Relaxed structures from a DFT study of a free-standing (101) film of 6 cation layers cut from anatase (I41/amd) TiO2; 2×1 cell, bare, doped with 2 Nd for Ti and 1 O vacancy per 39 Å² cell

They can include metastable forms, forms that only their symmetry keeps from distorting, and reference structures, such as a clean host or a free molecule. Many lattices were held, and may come from another functional. Learned potentials proposed many of the starting structures, and made any amorphous part.

A film (2 Nd, 47 O and 22 Ti atoms), relaxed in r2SCAN+rVV10:
71
Lattice="7.5494 0 0 1.8873 5.1251 0 0 0 34.4" pbc="T T F"
O 3.787 3.238 6.978
O 7.564 3.238 6.98
O 3.788 0.226 7.625
O 7.563 0.226 7.628
Ti 3.789 4.839 7.838
Ti 7.563 4.838 7.839
O 1.901 1.676 8.384
O 5.675 1.676 8.381
Ti 3.788 2.059 8.395
Ti 7.563 2.06 8.397
O 3.79 3.903 9.346
O 7.561 3.904 9.347
O 3.79 1.657 10.436
O 7.56 1.658 10.437
Ti 3.786 3.406 11.268
Ti 7.563 3.405 11.272
O 1.9 3.814 11.355
O 5.675 3.811 11.362
O 1.901 0.18 11.907
O 5.675 0.18 11.914
Ti 3.787 0.545 12.008
Ti 7.563 0.546 12.009
O 3.783 2.37 12.817
O 7.57 2.368 12.817
O 3.784 0.184 13.958
O 7.569 0.181 13.959
Ti 3.789 1.989 14.722
Ti 7.566 1.981 14.73
O 5.677 2.379 14.84
O 1.904 2.366 14.867
O 3.79 3.853 15.427
O 7.566 3.851 15.413
Ti 1.9 4.219 15.561
Ti 5.68 4.214 15.551
O 3.819 0.936 16.309
O 7.542 0.938 16.312
O 1.893 3.897 17.474
O 5.687 3.884 17.472
Ti 3.787 0.59 18.187
Ti 7.578 0.585 18.212
O 1.907 0.987 18.309
O 5.682 0.936 18.408
O 3.795 2.43 18.925
O 7.566 2.45 18.923
Ti 1.911 2.798 19.1
Ti 5.68 2.784 19.092
O 2.021 4.661 19.822
O 5.582 4.666 19.812
O 1.874 2.482 20.973
O 5.7 2.516 20.987
Ti 5.681 4.338 21.645
Ti 1.913 4.295 21.694
O 7.573 4.694 21.811
O 3.82 4.582 22.138
O 3.786 1.129 22.326
O 7.585 1.021 22.434
Ti 1.925 1.45 22.738
Ti 5.711 1.363 22.661
O 1.855 3.27 23.339
O 5.806 3.262 23.373
O 5.412 0.61 24.346
O 2.146 0.931 24.532
Nd 3.85 3.813 24.7
Ti 7.252 3.78 24.783
O 7.552 2.005 24.997
O 8.809 4.027 25.919
O 5.956 3.787 26.007
Ti 1.638 2.121 26.156
O 3.501 2.265 26.393
Nd 6.006 1.355 26.489
O 0.638 1.463 27.422

A film (2 Nd, 47 O and 22 Ti atoms), relaxed in r2SCAN+rVV10:
71
Lattice="7.5494 0 0 1.8873 5.1251 0 0 0 35.3" pbc="T T F"
O 3.712 2.978 7.02
O 7.487 2.978 7.018
O 5.599 5.091 7.669
O 9.373 5.091 7.667
Ti 3.712 4.578 7.88
Ti 7.486 4.579 7.876
O 1.824 1.417 8.421
O 5.599 1.417 8.42
Ti 3.711 1.8 8.439
Ti 7.486 1.798 8.435
O 3.712 3.644 9.388
O 7.486 3.646 9.385
O 3.712 1.399 10.479
O 7.486 1.399 10.474
Ti 3.713 3.145 11.315
Ti 7.483 3.152 11.303
O 1.823 3.555 11.398
O 5.599 3.556 11.399
Ti 7.487 0.285 12.044
O 3.712 5.048 11.951
O 7.485 5.048 11.95
Ti 3.71 0.291 12.056
O 3.713 2.112 12.86
O 7.483 2.113 12.853
O 5.597 5.053 14.004
O 9.375 5.054 13.994
Ti 7.479 1.743 14.749
Ti 3.716 1.725 14.781
O 1.823 2.125 14.887
O 5.599 2.12 14.897
O 3.713 3.598 15.474
O 7.483 3.602 15.455
Ti 1.825 3.956 15.585
Ti 5.596 3.974 15.615
O 7.487 0.689 16.341
O 3.709 0.685 16.357
O 1.809 3.637 17.505
O 5.614 3.647 17.532
Ti 7.471 0.377 18.204
Ti 3.722 0.332 18.281
O 1.821 0.734 18.39
O 5.6 0.739 18.402
O 3.711 2.205 18.977
O 7.486 2.191 19.021
Ti 1.833 2.546 19.116
Ti 5.594 2.582 19.182
O 1.825 4.419 19.805
O 5.592 4.437 19.881
O 1.885 2.295 21.076
O 5.541 2.288 21.061
Ti 1.803 4.177 21.624
Ti 5.584 4.059 21.82
O 7.462 4.475 21.886
O 3.726 4.569 21.884
O 7.494 0.879 22.317
Ti 1.823 1.202 22.719
O 3.684 0.801 22.768
Ti 5.612 1.159 22.783
O 5.521 3.015 23.435
O 1.891 3.197 23.397
O 6.044 0.627 24.455
O 1.35 0.619 24.571
Ti 1.978 4.326 24.801
Nd 5.571 2.757 25.67
O 7.976 3.44 25.741
O 3.101 3.282 25.881
Nd 1.582 1.677 26.809
O 6.884 0.933 26.948
O 5.927 4.716 27.058
Ti 7.73 4.561 27.265
O 8.451 3.307 28.282

A film (2 Nd, 47 O and 22 Ti atoms), relaxed in r2SCAN+rVV10:
71
Lattice="7.5494 0 0 1.8873 5.1251 0 0 0 34.2" pbc="T T F"
O 3.745 2.841 6.998
O 7.519 2.841 6.999
O 1.857 4.955 7.647
O 5.632 4.955 7.646
Ti 3.745 4.442 7.855
Ti 7.52 4.442 7.858
O 1.857 1.28 8.401
O 5.632 1.28 8.402
Ti 3.744 1.662 8.418
Ti 7.519 1.663 8.418
O 3.745 3.511 9.364
O 7.52 3.509 9.366
O 3.745 1.265 10.455
O 7.52 1.264 10.458
Ti 3.745 3.015 11.283
Ti 7.521 3.014 11.29
O 1.858 3.422 11.377
O 5.633 3.421 11.377
O 3.745 4.913 11.931
O 7.521 4.913 11.93
Ti 3.746 0.151 12.032
Ti 7.521 0.155 12.031
O 3.745 1.981 12.833
O 7.523 1.978 12.838
O 1.854 4.919 13.982
O 5.636 4.924 13.976
Ti 3.746 1.606 14.733
Ti 7.523 1.6 14.749
O 1.859 1.989 14.874
O 5.635 1.993 14.869
O 3.744 3.471 15.435
O 7.523 3.465 15.453
Ti 1.859 3.836 15.582
Ti 5.633 3.828 15.583
O 3.753 0.564 16.323
O 7.525 0.551 16.331
O 1.868 3.512 17.511
O 5.613 3.519 17.487
Ti 3.743 0.242 18.2
Ti 7.531 0.223 18.232
O 1.863 0.625 18.371
O 5.638 0.612 18.372
O 7.527 2.082 18.948
O 3.741 2.062 19.03
Ti 5.639 2.43 19.132
Ti 1.854 2.454 19.143
O 1.907 4.305 19.841
O 5.64 4.307 19.791
O 5.711 2.182 21.018
O 1.727 2.179 21.092
Ti 1.84 3.992 21.741
Ti 5.665 4.14 21.657
O 7.58 4.601 21.793
O 3.738 4.508 21.869
O 3.771 0.83 22.524
Ti 1.901 1.142 22.844
Ti 5.638 1.251 22.764
O 7.495 0.534 23.11
O 5.852 3.089 23.188
O 1.87 2.984 23.403
O 2.061 0.428 24.582
O 5.346 1.109 24.702
Ti 1.993 4.413 24.915
Nd 5.519 3.663 25.363
O 3.195 3.319 25.712
O 8.033 3.714 25.677
O 7.558 0.552 26.369
Ti 5.619 0.745 26.492
Nd 2.03 1.591 26.524
O 3.856 0.235 26.937
O 5.653 2.305 27.202

A film (2 Nd, 47 O and 22 Ti atoms), relaxed in r2SCAN+rVV10:
71
Lattice="7.5494 0 0 1.8873 5.1251 0 0 0 34.4" pbc="T T F"
O 3.208 3.182 7.027
O 6.979 3.188 7.021
O 3.207 0.171 7.679
O 6.98 0.173 7.668
Ti 3.207 4.782 7.882
Ti 6.98 4.788 7.883
O 1.318 1.625 8.424
O 5.094 1.624 8.425
Ti 6.982 2.005 8.433
Ti 3.205 2.006 8.452
O 6.986 3.849 9.39
O 3.202 3.855 9.392
O 3.209 1.61 10.486
O 6.978 1.6 10.477
Ti 3.21 3.341 11.314
Ti 6.977 3.365 11.308
O 5.095 3.765 11.399
O 8.868 3.756 11.406
O 1.317 0.134 11.95
O 5.095 0.122 11.961
Ti 6.987 0.494 12.03
Ti 3.202 0.487 12.086
O 3.223 2.327 12.869
O 6.97 2.31 12.854
O 3.188 0.134 14
O 6.994 0.132 14.009
Ti 6.981 1.965 14.748
Ti 3.21 1.916 14.779
O 5.096 2.302 14.929
O 1.322 2.353 14.868
O 6.983 3.819 15.418
O 3.199 3.786 15.543
Ti 8.875 4.178 15.565
Ti 5.09 4.151 15.67
O 3.156 0.885 16.348
O 7.068 0.906 16.359
O 5.205 3.865 17.519
O 8.689 3.861 17.565
Ti 3.234 0.501 18.247
Ti 6.908 0.558 18.196
O 5.12 1.013 18.342
O 1.338 0.947 18.472
O 3.204 2.517 18.838
Ti 1.456 2.803 19.15
Ti 5.083 2.768 19.444
O 7.023 2.17 19.493
O 5.239 4.638 19.869
O 8.951 4.648 19.922
O 4.616 2.14 20.975
Ti 7.716 0.871 21.076
O 1.564 2.154 21.071
Nd 3.56 0.352 22.04
O 3.142 4.894 21.98
O 6.302 0.664 22.369
O 6.636 3.493 22.453
Nd 1.458 3.603 22.961
Ti 6.064 2.164 23.485
O 4.136 1.996 23.78
O 7.866 1.935 24.064
O 5.824 4.663 24.816
O 2.077 4.604 25.013
O 5.923 1.827 25.562
Ti 3.997 1.413 25.691
Ti 7.845 1.386 25.919
O 2.152 1.764 25.892
Ti 5.89 3.822 26.379
Ti 2.132 3.743 26.548
O 4.054 3.219 26.627
O 7.765 3.175 26.713
O 4.135 0.285 27.181
O 0.237 0.213 27.379

A film (2 Nd, 47 O and 22 Ti atoms), relaxed in r2SCAN+rVV10:
71
Lattice="7.5494 0 0 1.8873 5.1251 0 0 0 34.9" pbc="T T F"
O 3.709 2.722 7.009
O 7.485 2.723 7.003
O 1.821 4.835 7.654
O 5.597 4.836 7.655
Ti 3.711 4.322 7.869
Ti 7.482 4.324 7.862
O 1.822 1.162 8.41
O 5.597 1.161 8.409
Ti 3.709 1.546 8.428
Ti 7.484 1.543 8.419
O 3.712 3.389 9.376
O 7.481 3.388 9.371
O 3.709 1.143 10.468
O 7.486 1.143 10.461
Ti 3.714 2.885 11.31
Ti 7.479 2.899 11.289
O 1.821 3.301 11.38
O 5.598 3.297 11.391
O 3.711 4.79 11.95
O 7.483 4.792 11.929
Ti 3.709 0.039 12.048
Ti 7.487 0.027 12.022
O 3.705 1.854 12.849
O 7.485 1.855 12.842
O 1.803 4.784 13.976
O 5.62 4.798 13.997
Ti 7.474 1.495 14.732
Ti 3.716 1.456 14.789
O 1.818 1.861 14.877
O 5.599 1.868 14.89
O 3.708 3.349 15.424
O 7.487 3.328 15.502
Ti 1.834 3.704 15.551
Ti 5.591 3.723 15.613
O 7.485 0.406 16.3
O 3.691 0.437 16.36
O 5.515 3.391 17.504
O 1.926 3.403 17.551
Ti 7.476 0.12 18.157
Ti 3.69 0.017 18.319
O 5.57 0.437 18.321
O 1.83 0.51 18.377
O 7.501 2.004 18.696
Ti 5.601 2.244 19.141
Ti 1.799 2.31 19.129
O 3.686 1.898 19.204
O 5.554 4.077 19.889
O 1.79 4.304 19.943
O 6.078 1.64 20.814
O 1.359 1.647 20.956
Ti 7.563 0.342 21.416
Nd 5.604 3.592 22.119
O 3.161 4.429 22.384
O 7.974 4.456 22.516
O 4.283 1.75 22.948
Nd 1.92 2.54 22.98
O 7.151 1.612 23.138
Ti 5.572 0.774 23.676
O 6.113 4.527 24.381
O 5.809 1.894 25.348
O 2.12 2.198 25.432
Ti 5.951 3.887 26.074
O 3.976 4.273 26.149
O 7.925 4.235 26.241
Ti 2.165 3.801 26.64
Ti 2.156 1.034 26.807
Ti 5.91 1.119 26.959
O 4.025 0.5 27.059
O 0.303 0.562 27.232
O 5.956 2.714 27.672
O 2.22 2.563 27.897

A film (2 Nd, 47 O and 22 Ti atoms), relaxed in r2SCAN+rVV10:
71
Lattice="7.5494 0 0 1.8873 5.1251 0 0 0 34.7" pbc="T T F"
O 3.737 2.797 7.024
O 7.51 2.8 7.029
O 1.849 4.915 7.668
O 5.625 4.915 7.671
Ti 3.737 4.4 7.874
Ti 7.513 4.402 7.888
O 1.848 1.239 8.431
O 5.625 1.238 8.433
Ti 7.511 1.622 8.446
Ti 3.735 1.619 8.451
O 3.738 3.476 9.387
O 7.515 3.467 9.397
O 3.741 1.231 10.482
O 7.507 1.222 10.49
Ti 3.739 2.97 11.296
Ti 7.516 2.978 11.32
O 1.853 3.381 11.404
O 5.628 3.383 11.406
O 3.737 4.879 11.949
O 7.518 4.869 11.971
Ti 3.735 0.099 12.085
Ti 7.519 0.116 12.056
O 7.527 1.933 12.869
O 3.745 1.956 12.86
O 1.866 4.877 14.031
O 5.605 4.894 13.995
Ti 3.743 1.581 14.737
Ti 7.527 1.571 14.777
O 1.862 1.966 14.913
O 5.638 1.963 14.894
O 3.735 3.425 15.544
O 7.529 3.436 15.46
Ti 1.854 3.815 15.626
Ti 5.636 3.774 15.664
O 3.787 0.532 16.315
O 7.552 0.525 16.38
O 5.704 3.521 17.52
O 1.714 3.51 17.63
Ti 3.78 0.3 18.17
Ti 7.498 0.18 18.271
O 1.865 0.683 18.363
O 5.7 0.764 18.368
O 3.768 2.159 18.975
Ti 1.938 2.449 19.307
Ti 5.631 2.533 19.364
O 7.536 1.85 19.597
O 5.861 4.387 19.722
O 1.939 4.297 19.991
O 2.114 1.601 21.036
O 5.289 2.397 21.183
Ti 0.278 0.666 21.37
Nd 5.511 4.829 21.891
O 6.177 0.049 22.283
O 3.219 4.736 22.415
O 7.551 2.163 22.481
Ti 5.729 1.744 23.042
Nd 2.091 2.864 23.032
O 3.937 1.497 23.296
O 5.661 3.562 23.897
O 6.192 1.321 24.93
O 1.762 1.806 25.219
Ti 5.764 3.405 25.713
O 3.6 3.827 25.774
O 7.668 3.739 25.997
O 3.791 0.065 26.448
Ti 1.902 0.559 26.469
Ti 5.77 0.613 26.469
Ti 1.926 3.321 26.505
O 0.031 0.072 27.076
O 5.458 2.24 27.165
O 2.05 1.994 27.676

A film (2 Nd, 47 O and 22 Ti atoms), relaxed in r2SCAN+rVV10:
71
Lattice="7.5494 0 0 1.8873 5.1251 0 0 0 34.7" pbc="T T F"
O 3.733 2.759 7.024
O 7.505 2.762 7.028
O 1.844 4.878 7.668
O 5.62 4.878 7.671
Ti 3.732 4.362 7.872
Ti 7.507 4.364 7.887
O 1.844 1.202 8.431
O 5.62 1.2 8.433
Ti 7.507 1.584 8.446
Ti 3.731 1.582 8.451
O 3.732 3.439 9.387
O 7.509 3.43 9.396
O 3.736 1.195 10.484
O 7.502 1.186 10.491
Ti 3.733 2.934 11.296
Ti 7.51 2.942 11.321
O 1.847 3.346 11.405
O 5.622 3.348 11.407
O 3.73 4.843 11.951
O 7.511 4.833 11.973
Ti 3.729 0.064 12.087
Ti 7.513 0.08 12.058
O 3.737 1.921 12.861
O 7.519 1.898 12.87
O 1.857 4.845 14.034
O 5.598 4.862 13.998
Ti 3.734 1.55 14.738
Ti 7.518 1.54 14.779
O 1.853 1.936 14.914
O 5.628 1.933 14.897
O 3.725 3.393 15.549
O 7.519 3.404 15.464
Ti 1.845 3.784 15.631
Ti 5.626 3.743 15.667
O 3.775 0.502 16.318
O 7.542 0.496 16.382
O 5.693 3.493 17.524
O 1.702 3.485 17.634
Ti 3.765 0.277 18.174
Ti 7.485 0.156 18.274
O 1.851 0.658 18.369
O 5.687 0.74 18.37
O 3.754 2.134 18.978
Ti 1.924 2.427 19.313
Ti 5.617 2.511 19.364
O 7.52 1.828 19.601
O 5.849 4.364 19.723
O 1.923 4.274 19.995
O 2.097 1.583 21.04
O 5.27 2.379 21.187
Ti 0.256 0.65 21.375
Nd 5.492 4.814 21.89
O 6.158 0.034 22.284
O 3.2 4.721 22.418
O 7.533 2.145 22.488
Ti 5.707 1.731 23.043
Nd 2.075 2.849 23.035
O 3.916 1.478 23.301
O 5.633 3.549 23.896
O 6.162 1.309 24.935
O 1.722 1.803 25.219
Ti 5.725 3.398 25.714
O 3.559 3.823 25.767
O 7.627 3.732 26.009
O 3.749 0.059 26.445
Ti 1.863 0.553 26.467
Ti 5.732 0.606 26.472
Ti 1.887 3.316 26.507
O 7.543 0.066 27.079
O 5.412 2.234 27.164
O 2.014 1.988 27.676

A film (2 Nd, 47 O and 22 Ti atoms), relaxed in r2SCAN+rVV10:
71
Lattice="7.5494 0 0 1.8873 5.1251 0 0 0 34.7" pbc="T T F"
O 4.006 4.535 7.01
O 7.805 4.498 7.111
O 4.003 1.464 7.696
O 7.788 1.478 7.747
Ti 2.093 0.982 7.929
Ti 5.909 0.946 7.971
O 2.125 2.928 8.438
O 5.899 2.955 8.41
Ti 4.021 3.294 8.355
Ti 7.782 3.315 8.555
O 3.941 5.114 9.425
O 5.908 0.054 9.499
O 4.057 2.792 10.363
O 7.779 2.851 10.527
Ti 3.91 4.689 11.308
O 5.87 4.97 11.332
Ti 7.76 4.414 11.421
O 2.08 5.005 11.535
Ti 4.051 1.71 11.773
O 2.171 1.294 12.166
O 5.775 1.27 12.454
Ti 7.718 1.647 12.635
O 3.949 3.396 12.75
O 7.647 3.503 13.028
O 7.874 0.948 14.228
Ti 3.584 3.515 14.573
O 1.94 3.434 15.159
Nd 5.902 0.015 15.271
O 4.559 4.765 15.387
O 4.396 2.173 15.494
O 7.061 2.999 16.015
Nd 1.574 1.539 16.477
Ti 5.501 3.432 16.654
O 7.207 0.373 17.135
O 4.103 0.01 17.303
O 1.895 3.051 18.276
O 5.312 2.939 18.387
O 1.799 0.274 18.794
Ti 1.812 4.866 18.842
Ti 5.641 4.892 19.148
O 5.626 0.05 19.394
O 7.483 1.656 19.755
O 3.67 1.492 19.923
Ti 1.817 2.062 19.926
Ti 5.637 1.922 20.013
O 1.929 3.799 20.663
O 5.539 3.762 20.706
O 1.754 1.605 21.826
O 5.626 1.612 21.88
Ti 1.831 3.451 22.593
Ti 5.586 3.448 22.672
O 7.486 3.821 22.715
O 3.71 3.795 22.769
O 3.707 0.183 23.295
O 7.483 0.157 23.32
Ti 1.813 0.603 23.392
Ti 5.604 0.561 23.423
O 1.82 2.329 24.209
O 5.609 2.335 24.24
O 1.829 0.09 25.316
O 5.584 0.084 25.326
Ti 1.825 1.939 26.25
Ti 5.597 1.943 26.272
O 3.711 2.324 26.277
O 7.486 2.321 26.284
Ti 3.71 4.289 26.827
Ti 7.486 4.281 26.84
O 1.824 3.774 27.033
O 5.598 3.767 27.054
O 1.825 0.766 27.678
O 5.6 0.759 27.69

A film (2 Nd, 47 O and 22 Ti atoms), relaxed in r2SCAN+rVV10:
71
Lattice="7.5494 0 0 1.8873 5.1251 0 0 0 34.8" pbc="T T F"
O 1.919 2.63 7.015
O 5.7 2.634 7.006
O 3.81 4.746 7.66
O 7.583 4.748 7.652
Ti 1.925 4.23 7.873
Ti 5.692 4.237 7.862
O 3.809 1.072 8.406
O 7.584 1.071 8.425
Ti 5.697 1.448 8.419
Ti 1.922 1.46 8.442
O 1.924 3.302 9.38
O 5.692 3.302 9.375
O 5.68 1.046 10.457
O 1.943 1.064 10.482
Ti 1.925 2.79 11.322
Ti 5.689 2.834 11.282
O 3.813 3.221 11.405
O 7.58 3.216 11.381
O 1.919 4.717 11.92
O 5.702 4.695 11.995
Ti 7.599 5.076 12.01
Ti 3.802 5.08 12.085
O 5.705 1.753 12.812
O 1.899 1.792 12.873
O 3.734 4.731 13.99
O 7.688 4.74 14.058
Ti 5.693 1.426 14.684
Ti 1.907 1.343 14.823
O 3.788 1.763 14.819
O 7.592 1.831 14.892
O 5.718 3.334 15.196
Ti 3.819 3.57 15.625
Ti 7.558 3.632 15.63
O 1.903 3.23 15.697
O 1.888 0.28 16.378
O 5.659 0.516 16.461
O 4.292 2.969 17.306
O 7.122 2.989 17.471
Ti 5.773 1.681 17.936
Nd 3.847 4.934 18.597
O 7.037 0.648 18.895
O 4.318 0.694 19.075
O 2.53 3.122 19.468
Nd 7.705 3.875 19.503
O 5.361 2.993 19.65
Ti 3.809 2.163 20.227
O 2.345 0.767 20.82
O 3.991 3.289 21.895
O 7.946 3.511 21.953
Ti 2.276 0.065 22.436
O 4.224 0.429 22.582
O 0.323 0.45 22.661
Ti 7.908 5.098 22.994
O 2.253 1.817 23.424
O 6.039 1.923 23.403
Ti 7.945 2.258 23.394
Ti 4.139 2.359 23.527
O 4.183 4.003 24.323
O 7.911 4.048 24.42
O 4.168 1.689 25.388
O 7.899 1.76 25.372
Ti 4.163 3.568 26.325
Ti 7.921 3.544 26.444
O 2.263 3.934 26.371
O 6.043 3.919 26.434
Ti 0.377 0.763 26.848
Ti 4.15 0.79 26.917
O 2.26 0.272 27.077
O 6.045 0.267 27.141
O 7.949 2.326 27.794
O 4.134 2.377 27.762

A film (2 Nd, 47 O and 22 Ti atoms), relaxed in r2SCAN+rVV10:
71
Lattice="7.5494 0 0 1.8873 5.1251 0 0 0 34.6" pbc="T T F"
O 3.736 2.43 7.022
O 7.517 2.426 7.029
O 1.853 4.547 7.671
O 5.624 4.542 7.667
Ti 3.737 4.032 7.888
Ti 7.514 4.028 7.876
O 1.853 0.864 8.438
O 5.624 0.871 8.428
Ti 3.739 1.253 8.434
Ti 7.512 1.249 8.457
O 3.731 3.089 9.392
O 7.517 3.11 9.392
O 3.745 0.846 10.491
O 7.51 0.858 10.48
Ti 3.748 2.626 11.328
Ti 7.504 2.595 11.304
O 1.847 3.009 11.418
O 5.626 3.037 11.385
O 3.746 4.51 11.965
O 7.504 4.499 12.008
Ti 5.632 4.905 12.042
Ti 1.842 4.85 12.091
O 3.781 1.576 12.86
O 7.452 1.575 12.852
O 1.908 4.52 13.998
O 5.564 4.537 14.11
Ti 7.514 1.146 14.723
Ti 3.705 1.173 14.801
O 1.845 1.658 14.774
O 5.62 1.666 14.896
O 7.494 3.084 15.584
Ti 5.675 3.478 15.719
Ti 1.801 3.394 15.806
O 3.757 2.961 15.886
O 7.502 0.102 16.352
O 3.675 0.332 16.503
O 1.805 2.51 17.395
O 5.666 2.903 17.543
Ti 3.832 2.024 17.798
Nd 7.371 1.158 18.38
O 4.997 0.965 18.812
O 3.531 3.623 18.887
O 2.487 1.287 19.426
O 7.777 3.138 19.494
Nd 5.698 4.284 19.467
Ti 2.009 3.001 19.817
O 7.532 0.036 20.458
O 2.082 3.033 21.698
O 5.58 3.345 21.761
Ti 1.903 4.956 22.199
O 5.563 0.227 22.403
O 1.903 0.163 22.523
Ti 5.607 4.886 22.871
O 7.514 1.664 23.015
Ti 5.631 2.038 23.143
O 3.763 1.675 23.29
Ti 1.825 2.102 23.31
O 1.777 3.755 24.102
O 5.676 3.774 24.242
O 5.691 1.481 25.139
O 1.828 1.44 25.158
Ti 1.86 3.301 26.105
Ti 5.626 3.274 26.235
O 3.743 3.65 26.171
O 7.517 3.657 26.224
Ti 5.645 0.496 26.621
Ti 1.853 0.522 26.684
O 3.74 0.007 26.885
O 7.524 0.004 26.869
O 1.865 2.102 27.537
O 5.615 2.047 27.578

A film (2 Nd, 47 O and 22 Ti atoms), relaxed in r2SCAN+rVV10:
71
Lattice="7.5494 0 0 1.8873 5.1251 0 0 0 34.5" pbc="T T F"
O 3.727 2.932 7
O 7.47 2.869 7.088
O 5.604 4.969 7.708
O 9.361 4.969 7.744
Ti 3.691 4.482 7.963
Ti 7.492 4.45 7.955
Ti 3.715 1.699 8.337
O 1.819 1.319 8.372
O 5.6 1.322 8.445
Ti 7.482 1.683 8.51
O 3.648 3.498 9.44
O 7.522 3.513 9.468
O 3.657 1.205 10.311
O 7.559 1.191 10.561
O 5.581 3.293 11.279
Ti 7.501 2.848 11.374
Ti 3.708 2.933 11.431
O 1.823 3.323 11.585
Ti 3.721 0.084 11.669
O 7.419 4.79 12.137
O 3.794 4.753 12.164
Ti 7.426 0.033 12.355
O 3.789 1.623 12.768
O 7.233 1.952 12.965
O 1.892 4.938 14.119
O 1.779 1.904 14.77
Ti 7.528 1.739 14.885
Nd 3.658 0.582 15.013
O 5.743 1.293 15.52
O 7.099 3.409 15.64
O 4.394 3.843 15.611
Nd 2.097 3.73 16.134
Ti 5.443 2.771 16.653
O 0.413 1.083 16.847
O 3.646 1.859 16.983
O 5.719 4.269 18.01
O 1.766 4.195 18.297
O 5.749 1.6 18.429
Ti 7.663 0.927 18.627
Ti 3.805 0.998 18.751
O 1.983 1.287 19.032
O 7.598 2.689 19.645
O 3.88 2.771 19.656
Ti 5.808 3.272 19.73
Ti 1.968 3.165 19.848
O 5.909 5.054 20.387
O 1.938 5.02 20.53
O 5.745 2.892 21.631
O 1.944 2.868 21.699
Ti 5.76 4.705 22.449
Ti 1.992 4.751 22.389
O 3.888 5.084 22.501
O 7.642 5.088 22.57
O 3.872 1.446 23.099
O 7.647 1.443 23.131
Ti 5.758 1.849 23.197
Ti 1.991 1.859 23.264
O 5.755 3.623 24.011
O 2.013 3.591 24.059
O 1.998 1.338 25.144
O 5.744 1.384 25.124
Ti 1.994 3.229 26.058
Ti 5.763 3.217 26.081
O 3.883 3.596 26.113
O 7.649 3.608 26.073
Ti 5.76 0.437 26.631
Ti 1.991 0.442 26.674
O 1.985 5.047 26.85
O 5.769 5.051 26.869
O 1.979 2.047 27.5
O 5.781 2.04 27.492
